Calculated properties

Ag$_3$Cu$_3$Sn$_2$ (Pm) | r²SCAN+SOC | density of states within about 0.4 eV of the Fermi energy 0.255 states/eV per atom
CdN$_2$Si (R3m), (11$\bar{2}$0) surface, 6.3 Å thick | PBE | computed lowest direct band-gap energy E$_{dir}$ 0.804 eV
PtRh (R$\bar{3}$m) | PBE | density of states within about 0.2 eV of the Fermi energy 1.680 states/eV per atom | Fermi-surface average of v$_F$ 4.351 10⁵ m/s
MnP-type chromium phosphide, (100) surface, 5.3 Å thick | PBEsol (remark: doubtful) | surface energy σ 2.9 J m-2
ordered Sc$_{0.125}$Ga$_{0.375}$Al$_{0.5}$N (R$\bar{3}$m) | PET-OMat-S (machine-learned potential) | Voigt–Reuss–Hill shear modulus 149.2 GPa | Young's modulus (Voigt–Reuss–Hill average) 362.9 GPa | single-crystal elastic constant C11 458.7 GPa | single-crystal elastic constant C12 112.7 GPa | single-crystal elastic constant C13 65.63 GPa | single-crystal elastic constant C33 512.0 GPa
platinum disulfide (PtS$_2$) (P$\bar{3}$m1), two-dimensional crystal, N = 4 layers | LDA (remark: doubtful: the gap is so narrow that the bands may be inverted) | m$_e$* 0.37 m_e
C$_2$HfNb (R$\bar{3}$m), (10$\bar{1}$0) surface, 3.7 Å thick | PBEsol | mean nearest-neighbour distance 2.114 Å | film thickness measured between the outermost atomic centers 2.390 Å | smallest interatomic separation 2.047 Å
CoNiRu (P3m1) | MACE-MPA-0 (machine-learned potential) (remark: without LO-TO splitting) | maximum zone-center phonon frequency (no LO-TO splitting) 240 cm-1